Task: estimate the r2SCAN+rVV10 result for Sn3ZnO4 [Amm2].
Answer: theoretical maximum bandgap in the neighbourhood of the Fermi energy 0.880 eV and theoretical E_LUMO − E_HOMO 0.880 eV

Task: estimate the DFT-r2SCAN result for neutral Li at an interstitial site in AlSc4Y2N7 [R-3m, #166] (42-atom host supercell).
Answer: theoretical maximum bandgap in the neighbourhood of the Fermi energy 0.559 eV and theoretical E_LUMO − E_HOMO 0.000 eV

Q: What does DFT-HSE06 give for Mg substituting for Cu in CuNa5O2S [P4/mmm, #123] (sublattice concentration 1/4)?
A: The theoretical maximum bandgap in the neighbourhood of the Fermi energy is 1.794 eV, the theoretical E_LUMO − E_HOMO is 0.366 eV, the total magnetization of the cell is 1 μ_B and the largest local spin magnetic moment μ_spin is 0.045 μ_B.

Task: estimate the DFT-HSE06 result for Si substituting for Ga (site 1 of 2) in AlGa2As3 [P31m, #157] (sublattice concentration 1/12).
Answer: theoretical maximum bandgap in the neighbourhood of the Fermi energy 1.186 eV and theoretical E_LUMO − E_HOMO 0.000 eV

Task: estimate the DFT-HSE06 result for a neutral Sn interstitial in Ca2SnSe4 [Cmmm] (28-atom cell).
Answer: theoretical maximum bandgap in the neighbourhood of the Fermi energy 0.561 eV and theoretical E_LUMO − E_HOMO 0.000 eV

Q: What does MVS give for Ge substituting for Bi (site 2 of 5) in Bi5SbS4Te5 [Cm, #8] (20% Ge-doped)?
A: The theoretical maximum bandgap in the neighbourhood of the Fermi energy is 0.539 eV and the theoretical E_LUMO − E_HOMO is 0.000 eV.

Task: estimate the WC result for Te substituting for Br in CaNaClBr2 [Cmcm, #63] (sublattice concentration 1/12).
Answer: theoretical maximum bandgap in the neighbourhood of the Fermi energy 2.700 eV and theoretical E_LUMO − E_HOMO 0.808 eV

Task: estimate the HLE17 result for a neutral Sb vacancy defect (3-fold site) in Sb3O4Cl [P2/c, #13] (32-atom host supercell).
Answer: theoretical maximum bandgap in the neighbourhood of the Fermi energy 1.570 eV and theoretical E_LUMO − E_HOMO 0.575 eV